{"formula": "Nb8Ni3Ru", "sg": "C2/m", "case": "-1% biaxial strain in the (001) plane", "xc": "GGA-PBEsol", "remark": "without LO-TO splitting", "highest-frequency Γ mode without LO–TO splitting [cm-1]": 262}
{"formula": "TiRh2Al intermetallic", "sg": "Fm-3m", "xc": "MACE-MPA-0 (machine-learned potential)", "remark": "without LO-TO splitting", "highest-frequency Γ mode without LO–TO splitting [cm-1]": 288}
{"formula": "HgSnAs2", "sg": "I-42d", "xc": "r²SCAN", "remark": "without LO-TO splitting", "highest-frequency Γ mode without LO–TO splitting [cm-1]": 225}
{"formula": "CsLiSO4", "sg": "F-43m", "xc": "GGA-PBEsol", "remark": "without LO-TO splitting", "highest-frequency Γ mode without LO–TO splitting [cm-1]": 1104}
{"formula": "palladium silver oxide PdAgO2", "sg": "Pmmm", "case": "(001) in-plane biaxial strain of +2%, no out-of-plane cell relaxation", "xc": "HSE06", "remark": "without LO-TO splitting", "highest-frequency Γ mode without LO–TO splitting [cm-1]": 543}
{"formula": "cesium palladium bromide CsPdBr3", "sg": "C2/m", "case": "+3% (100) biaxial strain", "xc": "r2SCAN+D3(BJ)-ATM", "remark": "without LO-TO splitting", "highest-frequency Γ mode without LO–TO splitting [cm-1]": 258}
{"formula": "Ca2AlNbO6", "sg": "I4/m", "case": "on the lattice of Sr2AlNbO6", "xc": "Hartree-Fock", "remark": "without LO-TO splitting", "highest-frequency Γ mode without LO–TO splitting [cm-1]": 884}
{"formula": "MgZn5S4Se2", "sg": "P3m1", "xc": "GGA-PBEsol", "remark": "without LO-TO splitting", "highest-frequency Γ mode without LO–TO splitting [cm-1]": 387}
{"formula": "CaPdSn", "sg": "P4/nmm", "xc": "HISS", "remark": "without LO-TO splitting", "highest-frequency Γ mode without LO–TO splitting [cm-1]": 191}
{"formula": "Al7P2As2Sb3", "sg": "R3m", "xc": "GGA-PBEsol", "remark": "without LO-TO splitting", "highest-frequency Γ mode without LO–TO splitting [cm-1]": 433}
{"formula": "Sc3Se2Te2", "sg": "C2/m", "xc": "HSE06", "remark": "without LO-TO splitting", "highest-frequency Γ mode without LO–TO splitting [cm-1]": 265}
{"formula": "SrScAgSe3", "sg": "Cmcm", "xc": "SevenNet-0 (machine-learned potential)", "remark": "without LO-TO splitting", "highest-frequency Γ mode without LO–TO splitting [cm-1]": 178}